Crystal & Symmetry & Functional & Result \\
\hline
CdCs4Sb2 & R-3m & r²SCAN+rVV10 & electron effective mass in the ab plane 0.30 m_e; c-axis electron effective mass 0.26 m_e \\
ZrBa5N4F2 & Amm2 & r²SCAN & VB1–VB2 splitting 0.00 eV \\
SrGaSn & P63/mmc & r²SCAN & avg. Bader charge (Sr) 1.35 e; avg. Bader charge (Ga) -0.45 e; avg. Bader charge (Sn) -0.90 e \\
AgInB2F8 & P-3 & r²SCAN & hull distance 48 meV/atom; cohesion energy 4.66 eV per atom; crystal density 3.66 g/cc \\
Y4GeBi2Se & P2/m & r²SCAN+rVV10 & bulk resistivity times mean free path along the axis where the product is largest 81.5 ×10⁻¹⁶ Ω m² \\
AlAu4 & I4/m & r²SCAN & interband contribution to ε2 at 3 eV 7.2; interband contribution to ε2 at 5 eV 4.7 \\
Ga7In2 & P-31m & r²SCAN & rigidity modulus 13.4 GPa; Young's modulus 37.0 GPa; Poisson's ratio 0.38; crystal density 6.46 g/cc; bulk modulus under hydrostatic loading 50.4 GPa; universal anisotropy factor AU 11 \\
Hg3Rb2Br8 & C2/m & r²SCAN+rVV10 & density of states effective mass for electrons 0.55 m_e; effective density of states for electrons at T = 300 K 1e+19 per cm³; splitting between the lowest and second-lowest conduction bands 0.64 eV; effective mass (holes) 2.2 m_e; mh* (DOS) 2.9 m_e; effective density of states at the valence band edge at 300 K 1.2e+20 per cm³ \\
W2ScAgO8 & P1 & r²SCAN & atomic volume 13 Å3/atom \\
CsAcO2 & P63/mmc & r²SCAN & principal EFG component Vzz at the O site 0.96 ×10²¹ V/m²; EFG asymmetry (O) 0.00; magnitude of e²qQ/h at the O site 0.592 MHz; highest O NQR frequency 0.178 MHz \\
Sc6As2P3Te & C2/m & r²SCAN & elastic constant C11 202 GPa; elastic constant C12 37.2 GPa; elastic constant C13 40.4 GPa; elastic constant C22 174 GPa; elastic constant C23 67.5 GPa; elastic constant C33 170 GPa \\
Ga3RhRu2Zr3 & P-62m & r²SCAN & avg. Bader charge (Zr) 1.56 e; avg. Bader charge (Ru) -1.56 e; avg. Bader charge (Rh) -1.23 e; avg. Bader charge (Ga) -0.11 e \\
BiY3Li4S8 & R-3m & r²SCAN & avg. Bader charge (Li) 0.91 e; avg. Bader charge (Y) 2.02 e; avg. Bader charge (Bi) 1.39 e; avg. Bader charge (S) -1.39 e \\
Cs2NaAsBr6 & Fm-3m & r²SCAN+rVV10 & VB1–VB2 splitting 0.21 eV \\
Zr13Hf2 & P-1 & r²SCAN & unscreened plasma frequency 2.87 eV; Fermi velocity vF (rms) 2.97 ×10⁵ m/s; interconnect figure of merit ρλ 19.6 ×10⁻¹⁶ Ω m²; ωp,min 2.65 eV; max. plasma freq. 3.03 eV; electrical resistivity times electron mean free path (ρ·λ) for transport along the best axis 17.1 ×10⁻¹⁶ Ω m² \\
holmium nickel borocarbide & I4/mmm & r²SCAN & electronic DOS at the Fermi energy 0.54 per eV per atom \\
HfSc3Y & P-1 & r²SCAN & average Bader volume of Y 22.5 Å^3; average Bader volume of Sc 18.8 Å^3; average Bader volume of Hf 48.4 Å^3 \\
In6LaBa5 & Immm & r²SCAN & electronic DOS at the Fermi energy 0.62 per eV per atom \\
SrLaNi2Sb2 & P-3m1 & r²SCAN & interband contribution to ε2 at 0.5 eV 39; interband contribution to ε2 at 0.75 eV 24; interband contribution to ε2 at 1 eV 17; interband contribution to ε2 at 1.25 eV 10; interband contribution to ε2 at 1.5 eV 12; interband contribution to ε2 at 2 eV 10 \\
Y2N & P-3m1 & r²SCAN+rVV10 & interband contribution to ε2 at 3 eV 4.4; interband contribution to ε2 at 5 eV 5.7 \\
Ca2Co12P7 & P-6 & r²SCAN & optical dielectric constant (real part, 633 nm) 2.2; imaginary permittivity ε″ at 633 nm 23 \\
C5H2Br2S3 & P2_1/c & r²SCAN+rVV10 shifted to the HSE06 gap & refractive index at 6° from [001] at a wavelength of 589 nm 1.90; refractive index along the b axis at 589 nm 2.01; refractive index at 589 nm nearly parallel to a* 2.18 \\
Fe2Tl3S4 & Pnma & r²SCAN & avg. Bader charge (Tl) 0.62 e; avg. Bader charge (Fe) 1.07 e; avg. Bader charge (S) -1.00 e \\
TbRhZn & Pnma & r²SCAN & interband contribution to ε2 at 3 eV 16; interband contribution to ε2 at 5 eV 5.6 \\
C15H13Cl4N3Zn & Imm2 & r²SCAN+rVV10 & average Bader volume of N 13.0 Å^3; average Bader volume of H 5.5 Å^3; average Bader volume of Zn 12.2 Å^3; average Bader volume of C 11.1 Å^3; average Bader volume of Cl 32.9 Å^3 \\
alpha-zinc dichloride & - & HSE & calculated energy gap 5.6 eV \\
AlIn2Pd2 & P-3m1 & r²SCAN & small-sphere absorption in water over the 400–700 nm range 16 μm²/μm³; small-sphere absorption in water over the 700–1350 nm range 7.5 μm²/μm³ \\
Zr2Mg2Sc3 & Cmmm & r²SCAN & ΔEf 0.0 eV per atom \\
AlTiSc2 & P4/mmm & r²SCAN & spectral reflectance R(λ) at 450 nm 46 %; spectral reflectance R(λ) at 550 nm 51 %; spectral reflectance R(λ) at 633 nm 59 %; spectral reflectance R(λ) at 650 nm 59 % \\
BaSr2Cr2O8 & C2 & r²SCAN+SOC & orbital moment μL of Cr with magnetisation parallel to [201] -0.012 μB; μ_orb of Cr (spins ∥ b) -0.014 μB \\
RhPd5Te12 & C2/m & r²SCAN+rVV10 & DOS at EF with SOC 0.39 per eV per atom \\
SrCs2Cl4 & Pbam & r²SCAN+rVV10 & nearest-neighbour bond length d(Sr–Cl) 2.84 Å; nearest-neighbour bond length d(Cs–Cl) 3.38 Å \\